crystal; symmetry; case; method; migration barrier for O by vacancies [eV]
CeBi2O4S; P4/mmm; -; r2SCAN+U (on a learned potential's structures, which DFT didn't relax again where its forces were small, with any size correction from that potential's own relaxations); 0.34
cadmium gallium oxide spinel; -; ion: O, by: vacancy, directions: 1; r2SCAN (on a learned potential's structures, which DFT didn't relax again where its forces were small, with any size correction from that potential's own relaxations); 0.39